Simulation summary

r²SCAN gives a configurationally random alloy of Cu₂Cd₀.₇₅Mg₀.₂₅SiSe₄ (Pmn2₁, no. 31) a formation energy of -0.5 eV/atom.
HSE predicts that interstitial H in YZnPO (R-3m) has a (+/-) transition level above the valence band of 0.24 eV and a (+/-) transition level below the conduction band of 1.80 eV.
r2SCAN with HSE06 band edges predicts that CaIn2P2 (P63/mmc) has a p-type doping limit above the VBM of -1.15 eV and an n-type pinning energy below the conduction band minimum of 0.00 eV.
r2SCAN with HSE06 band edges gives interstitial Sb in SbP5O14 (Pnma) (remark: further charges may be stable) a zero-phonon transition energy for electron capture by the q = +5 defect of 4.41 eV, a Franck–Condon shift for electron capture at charge +5 of 1.93 eV, an avg. phonon energy (e⁻ capture at q = +5) of 80 meV, a classical energy barrier to non-radiative electron capture by the defect in charge state +5 of 0.79 eV, an E_em (radiative e⁻ capture, initial charge +5) of 2.48 eV and a photoluminescence linewidth at 300 K for recombination of a conduction-band electron with the defect in charge state +5 of 0.97 eV.
r²SCAN gives the (010) surface plane of B-type Gd₂Si₂O₇ (outermost layer O (out of 3 O), subsurface O, 2 O (out of 3 O) and Si) an outward shift δz of outer O atoms with respect to mid-slab of -0.70 angstrom.
HSE gives a C–vacancy defect pair (CGa–VGa) in GaN (remark: shallow levels aren't counted) a most positive stable charge state of 2 e and a q_min (most negative stable charge) of -2 e.
r2SCAN+rVV10 predicts that Fe(SCN)2 (C2/m) has a net spin moment of 0.0 Bohr magnetons per atom.
r2SCAN+rVV10 predicts that In and Mo on each other's sites in InMo3Se3 (P63/m) (charge: 0) has a swap energy ΔE_swap for two nearby atoms of 6.15 eV.